First-principles data

According to PBEsol, AlAuYLi [F-43m] (remark: doubtful) has a mean electronic relative permittivity of 22.23 and a long-wavelength refractive index (mean over directions) of 4.715.